Computed values

At the r2SCAN+rVV10 level, a Mn$_{V}$ center in VWN$_2$ (Imm2) (1 in 8) shows a density of states within about 0.4 eV of the Fermi level of 0.401 states/eV per atom, a spin polarisation near the Fermi level of 4.92 %, a net spin moment of the cell of 4.799 μB and a largest spin moment on one atom of 3.497 μB. At the GGA-PBE level, a neutral Li interstitial in YSc2N3 (C2/m) (24-atom cell, from the pure elements) shows a defect formation energy of 2.42 eV. According to SevenNet-l3i5 (machine-learned potential), a Va$_{As}^{×}$ center (site 1 of 2) in TiP-type ZrAs (P6$_3$/mmc) (32-atom cell, Zr-rich) has a defect formation energy of 0.56 eV. At the revPBE level, a (10-10) film of TiS (about 8 Å thick, with Te for the outermost S) shows a net moment of 0.26 μB per atom. According to MS2, an O$_{C}$ center (next to 2 Nb and 4 Ta) in TaNbCN (Pm) (25% O) has a density of states within about 0.4 eV of the Fermi level of 0.351 states/eV per atom. According to GFN1-xTB (tight binding), a neutral C vacancy (site 5 of 5) in MoSi4C5 (P3m1) (40-atom cell) has a density of states within about 0.4 eV of the Fermi level of 0.317 states/eV per atom. According to PET-OMat-S (machine-learned potential), the (010) facet of PdSe$_2$ (Pa$\bar{3}$) (12.5 Å film) has a surface energy of 0.20 J/m². At the GGA-PBEsol level, a neutral Cd-on-Zn antisite in CdZnSe2 (P-4m2) (under +3% of biaxial strain in the (001) plane, 32-atom cell, from the pure elements) shows a defect formation energy of 0.12 eV.